First-principles data

Within PBE+D3(BJ), a neutral Se interstitial in Mg₄P₂Se (P4/mmm) (supercell size: 28 atoms, reference: pure elements) (remark: doubtful: it includes the strain energy of another functional's geometry) is found to have a formation energy of -2.8 eV.
A neutral Sn vacancy in alpha-tin(II) oxide (tin-rich, 32 atoms/cell) was studied in PET-OMAD-S (machine-learned potential) (remark: doubtful: it includes the strain energy of another functional's geometry), where its formation energy equals 2.0 eV.
Neutral Cu at an interstitial site in AgTaS₃ (Cmcm) (supercell size: 30 atoms, reference: pure elements) was studied in PBEsol (remark: doubtful: it includes the strain energy of another functional's geometry), where its formation energy equals 0.7 eV.
A neutral V vacancy in MoVS4 (P-6m2) (24-atom cell, from the pure elements) was studied in PBE+D3(BJ), where its formation energy equals 5.4 eV.
A neutral Ga vacancy (site 1 of 4) in InGa₄AlN₆ (P3m1) (supercell size: 36 atoms, reference: pure elements) was studied in LDA (remark: doubtful: it includes the strain energy of another functional's geometry), where its formation energy equals 7.7 eV.
Within MACE-MPA-0+D3(BJ) (machine-learned potential), neutral Se on the S site in W₂SSe₃ (P3m1) (supercell size: 24 atoms, reference: pure elements) is found to have a formation energy of 0.4 eV.
Neutral Ga on the In site in InGaAsSb (R3m) (supercell size: 28 atoms, reference: pure elements) was studied in MACE-MPA-0+D3(BJ) (machine-learned potential), where its formation energy equals -0.1 eV.
A neutral In-on-Ga antisite in InGaAl2O6 (R3) (40-atom cell, from the pure elements) was studied in PBE+D3(BJ) (remark: doubtful: it includes the strain energy of another functional's geometry), where its formation energy equals 1.1 eV.
Within MACE-MPA-0 (machine-learned potential), a neutral S vacancy (3-fold site) in Na2Be3S4 (P-6m2) (27-atom cell, from the pure elements) is found to have a formation energy of 4.6 eV.
Within LDA, a neutral O vacancy in CdNiO₂ (R3̄m) (supercell size: 32 atoms, reference: pure elements) (remark: doubtful: it includes the strain energy of another functional's geometry) is found to have a formation energy of 3.2 eV.
Within r2SCAN, a neutral N vacancy (site 1 of 4) in CrMoN₂ (P3m1) (supercell size: 32 atoms, reference: pure elements) (remark: doubtful: it includes the strain energy of another functional's geometry) is found to have a formation energy of 1.2 eV.
A neutral Pd vacancy (site 1 of 3) in PtPd5Si3 (Amm2) (36-atom cell, from the pure elements) was studied in r2SCAN+D3(BJ)+SOC (remark: doubtful: it includes the strain energy of another functional's geometry), where its formation energy equals 1.8 eV.
Within PET-OMAD-S (machine-learned potential), a neutral Se-on-Te antisite in W2Se3Te (P3m1) (24-atom cell, from the pure elements) (remark: doubtful: it includes the strain energy of another functional's geometry) is found to have a formation energy of -0.9 eV.
A neutral Ga vacancy in Cu2GaAlSe4 (I-4) (40-atom cell, from the pure elements) was studied in PET-MAD-S 1.6 (machine-learned potential), where its formation energy equals 2.5 eV.
Within MS2, a neutral Cd interstitial in Cd₃MgS₂Se₂ (Cmm2) (supercell size: 32 atoms, reference: pure elements) (remark: doubtful: it includes the strain energy of another functional's geometry) is found to have a formation energy of 2.7 eV.
A neutral Zn vacancy in rock-salt ZnO (Fm-3m) (54-atom cell, O-rich) was studied in PBEsol, where its formation energy equals 1.1 eV.